| Compound | Case | Theory | Remark | Result |
|---|---|---|---|---|
| bare Ag(111) substrate | ordered monolayer of the phosphonic acid C8H19O3P (R-PO(OH)2 → RPO3* + H2, R = octyl), 3.97 × 10¹⁴ molecules/cm², 2 per cell | BEEF-vdW on rev-vdW-DF2 geometries | this kind of calculation missed its lab check; such changes were mostly too negative | work function change upon coating 0.79 eV |
| bare (10-10)-oriented AlN surface | ordered monolayer of the amine C4H11N (R-NH2 → RNH2*, R = butyl), 2.59 × 10¹⁴ molecules/cm², 2 per cell | BEEF-vdW on rev-vdW-DF2 geometries | this kind of calculation missed its lab check; such changes were mostly too negative; protons moved, so the layer isn't quite the equation's product | ΔWF upon coating (vacuum-level offset, band bending not included) -1.00 eV |
| bare θ-TaN(0001), Ta termination | ordered monolayer of the thiol C12H26S (R-SH → RS* + ½ H2, R = dodecyl), 5.38 × 10¹⁴ molecules/cm², 2 per cell | r²SCAN+rVV10 on rev-vdW-DF2 geometries | this kind of calculation missed its lab check; such changes were mostly too negative | work function change upon coating -2.67 eV |
| bare Pt(111) substrate | ordered monolayer of the sulfonic acid C10H5F17O3S (R-SO3H → RSO3* + ½ H2, R = 1H,1H,2H,2H-perfluorodecyl), 2.5 × 10¹⁴ molecules/cm², 1 per cell | rev-vdW-DF2 | this kind of calculation missed its lab check; such changes were mostly too negative | work function change upon coating -0.42 eV |